Computed values

indiffusion of atomic carbon at the silicon/titanium-terminated TiSi(210) surface, axes b < c < a, 1.0 C atoms/nm², from its most stable site on the surface to that up to 2.15 Å deep by RPBE on rescaled rev-vdW-DF2 geometries (remark: not checked against measurements) → overall barrier (without zero-point energy) 0.54 eV
LaF3 (0001) surface, ligand transfer F* + SiF2Cl2 → Cl* + SiF3Cl, which hands Cl to a top La atom (originally bonded to 9 F), 1.33 nm² supercell by ωB97M-V//r2SCAN+rVV10 (remark: not checked against measurements) → adsorption energy before reaction (negative if bound) -0.92 eV